Computed values

According to vdW-DF3-opt2, a (001) slab of Y2Te3 (diyttrium tritelluride) [No. 70] (19.3 Å thick film) has a computed E_g (direct) of 0.845 eV.
At the HISS level, the (100) surface of CdHg4SSe4 [I-4m2] (4.3 Å film) shows a computed E_g (direct) of 2.270 eV.
At the PBEsol+D3 level, the (11-20) surface of KBaSb [P63/mmc] (8.9 Å film) shows a computed E_g (direct) of 0.161 eV.
At the HISS+SOC level, a (100) slab of beta-silver aluminium oxide (5.3 Å thick film) shows a computed E_g (direct) of 4.185 eV.
At the HSE06 level, a (001) surface slab of BaMgS2 (ca. 9 Å thick, in the ordered crystal's own setting) shows a computed E_g (direct) of 3.174 eV.
At the HSE06 level, a (100) slab of ordered Rb0.8K0.2F [No. 139] (3.9 Å thick film) shows a computed E_g (direct) of 6.280 eV.
At the MVS level, the (110) surface of Sr2ZnPBi [Cmc21] (8.5 Å film) shows a computed E_g (direct) of 1.145 eV.
At the HSE06 level, KHSeO3 (potassium biselenite) [No. 2] shows a computed E_g (direct) of 6.010 eV.